At the LDA level, Ge substituting for As in In4P3As (space group R3m) (1 in 4) (remark: doubtful: the moment doesn't fit the electron count, so bands are partly filled on this k-mesh) shows a net spin moment of the cell of 0.557 μB and a largest spin moment on one atom of 0.152 μB.

At the PBE level, a Si-for-N substitution (Si_N) in BN (space group Cmc21, orthorhombic) (+1.6% (11-20) epitaxial strain, dopant fraction 1/16) shows a net spin moment of the cell of 1 μB and a largest spin moment on one atom of 0.354 μB.

According to PBE, a Mn-for-Ru substitution (Mn_Ru) (next to 1 Ge, 6 Ru and 6 Si) in Ru4GeSi3 (space group R3, rhombohedral) (6.25% Mn doping) has a net spin moment of the cell of 1 μB and a largest spin moment on one atom of 1.080 μB.

According to PBEsol, neutral antisite Al on the P sublattice (Al_P) in Al4As3P (space group P-43m, cubic) (64-atom simulation cell) has a net spin moment of the cell of 2 μB and a largest spin moment on one atom of 0.152 μB.

According to LAK, a vanadium-for-Si substitution (site 3 of 4) in Sn3Si5Ge8 (space group Pmm2, orthorhombic) (sublattice concentration 1/10) (remark: doubtful: the moment doesn't fit the electron count, so bands are partly filled on this k-mesh) has a net spin moment of the cell of 1.762 μB and a largest spin moment on one atom of 1.961 μB.

At the r²SCAN0 level, a Zn-for-Ga substitution (Zn_Ga) (site 1 of 2) in InGaSe2 (space group P3m1, trigonal) (sublattice concentration 1/8) (remark: doubtful) shows a net spin moment of the cell of 0.500 μB and a largest spin moment on one atom of 0.080 μB.

According to PBEsol, a neutral Cu interstitial defect (Cu_i) in HfTiO4 (space group Pmc21, orthorhombic) (24-atom simulation cell) (remark: doubtful: the moment doesn't fit the electron count, so bands are partly filled on this k-mesh) has a net spin moment of the cell of 0.778 μB and a largest spin moment on one atom of 0.132 μB.

According to PBE, Mn substituting for Sc (site 1 of 3) in Sc5InN6 (space group Cmmm) (1 in 10) (remark: doubtful: the moment doesn't fit the electron count, so bands are partly filled on this k-mesh) has a net spin moment of the cell of 3.556 μB and a largest spin moment on one atom of 3.272 μB.

According to r²SCAN, an Al-for-Mn substitution (Al_Mn) in MnSe (space group R-3m, rhombohedral) (sublattice concentration 1/14) has a net spin moment of the cell of 4 μB and a largest spin moment on one atom of 4.370 μB.

At the PBEsol level, the neutral O vacancy (Vac_O) in cubic spinel CoV2O4 (28-atom simulation cell) (remark: doubtful: the result may have an error that comes from the set-up or the analysis) shows a net spin moment of the cell of 6.382 μB.

At the WC level, a N-for-O substitution (N_O) in MgZnO2 (space group R-3m, rhombohedral) (in-plane biaxial strain of +2.4%, (0001) orientation (pseudocubic {111}), 1-in-14 substitution) shows a net spin moment of the cell of 1 μB and a largest spin moment on one atom of 0.564 μB.

At the PBEsol level, B substituting for Si in GeSiN2O (space group P21) (16.7% B) shows a net spin moment of the cell of 1 μB and a largest spin moment on one atom of 0.212 μB.